First-principles data

r2SCAN+U gives MgNiSiO4 (space group Pnma) an E_form of -2.6 eV per atom.
DFT-r2SCAN gives Mg2BiLiNa2O6 (space group C2/m) an average volume per atom of 11 A^3/atom.
r2SCAN+rVV10 gives C10H5ClO3 (space group P-1) an elastic modulus c44 of 5.4 GPa, an elastic modulus c55 of 9.0 GPa, an elastic modulus c66 of 4.4 GPa, an elastic modulus c14 of 0.2 GPa, an elastic modulus c15 of 0.6 GPa and an elastic modulus c16 of -3.2 GPa.
DFT-r2SCAN predicts that Sn3GaPd4La2 (space group P-4m2) has a resistivity–mean free path product along the worst axis of 25.9 ×10⁻¹⁶ Ω m².